Computed values

Task: estimate the r2SCAN result for TiMo2TaSi4 [Pmm2] (-3% uniaxial strain along [010]).
Answer: volume per atom 14.8 A^3/atom

Task: estimate the LDA result for trigonal Sc₃Te₂Se [P-3m1, trigonal].
Answer: formation energy -1.42 eV atom⁻¹